Simulation summary

Formula, Space group, Case, Functional, "Near-Fermi-level density of states (DOS, window half-width ≈ 0.4 eV) [states/eV per atom]"
Hf6PdCu, C2/m, "Cd substituting for Cu, 1 in 4", HISS, 0.713
trigonal BiIn5Ag2Ni2, P3m1, "point defect Pb_In (6-fold site), sublattice concentration 1/15", DFT (PBEsol), 0.431
HfTa7C8, P2/m, -, DFT (PBEsol), 0.296
CaPt4P2, P42/mnm, "neutral Pt vacancy, 28-atom cell", HISS, 0.333
Cu3AsSe4, P-43m, "Sb substituting for Se, 1 in 16", optPBE-vdW, 0.480
rhombohedral GaCu2PtSc4, R-3m, "point defect Y_Sc (14-fold site), sublattice concentration 1/16", r²SCAN+SOC, 0.599
orthorhombic Al3Cu2Sr, Cmcm, "neutral point defect B_i, 24 atoms per supercell", HISS, 0.250
orthorhombic IrNb, Pmma, "point defect Ta_Nb (site 1 of 2), sublattice concentration 1/12", HSE06 hybrid DFT, 0.675